Calculated properties

Calculations on the (210) facet of In<sub>4</sub>Sb<sub>3</sub>As [P-43m] with r2SCAN+rVV10 yield a γ<sub>surf</sub> of 0.70 J/m2. With DFT (r2SCAN), we obtain for the (33-1) facet of Hg<sub>2</sub>ZnTe<sub>3</sub> [Cc] a γ<sub>surf</sub> of 0.20 J/m2. Calculations on the (111) facet of A15 Nb<sub>3</sub>Al [Pm-3n] with r2SCAN+rVV10 yield a γ<sub>surf</sub> of 2.42 J/m2. Calculations on the (11-21) facet of Zr<sub>6</sub>FeAl<sub>2</sub> [P-62m] with DFT (r2SCAN) yield a γ<sub>surf</sub> of 1.75 J/m2. Calculations on the (001) facet of Fe<sub>5</sub>Ni<sub>7</sub> [P4/mmm] with DFT (r2SCAN) yield a γ<sub>surf</sub> of 2.53 J/m2. With DFT (r2SCAN), we obtain for the (2-1-12) facet of Ti<sub>4</sub>VGe<sub>3</sub> [P-31m] a γ<sub>surf</sub> of 1.96 J/m2. Calculations on the (110) facet of Zn<sub>2</sub>Sn<sub>2</sub>SbAs<sub>3</sub> [C2] with r2SCAN+rVV10 (remark: may be polar) yield a γ<sub>surf</sub> of 0.81 J/m2. Calculations on the (100) facet of cubic perovskite BaZrO<sub>3</sub> with r2SCAN+rVV10 yield a γ<sub>surf</sub> of 1.37 J/m2. With DFT (r2SCAN), we obtain for the (320) surface of BeGeN2 [Pna21] (remark: may be polar) a γ<sub>surf</sub> of 2.36 J/m2. With DFT (r2SCAN), we obtain for the (010) facet of ZrCu [Cm] a γ<sub>surf</sub> of 1.86 J/m2. Calculations on the (120) surface of Nb4SiTe4 [Pbam] with r2SCAN+rVV10 yield a γ<sub>surf</sub> of 0.18 J/m2. With DFT (r2SCAN), we obtain for the (0001) facet of BaAl<sub>2</sub>Sb<sub>2</sub>O<sub>7</sub> [R32] a γ<sub>surf</sub> of 0.65 J/m2. With DFT (r2SCAN), we obtain for the (10-11) facet of Zr<sub>5</sub>Sn<sub>3</sub>N [P6<sub>3</sub>/mcm] a γ<sub>surf</sub> of 1.58 J/m2. Calculations on the (10-10) facet of NiAuIn<sub>2</sub> [P-3m1] (treated as non-magnetic) with DFT (r2SCAN) yield a γ<sub>surf</sub> of 0.85 J/m2. Calculations on the (11-20) facet of CaZrNi<sub>2</sub>As<sub>2</sub> [P6<sub>3</sub>/mmc] (treated as non-magnetic) with r2SCAN+rVV10 yield a γ<sub>surf</sub> of 1.50 J/m2. With DFT (r2SCAN), we obtain for the (0001) facet of Y<sub>6</sub>WO<sub>12</sub> [R-3] a γ<sub>surf</sub> of 0.89 J/m2.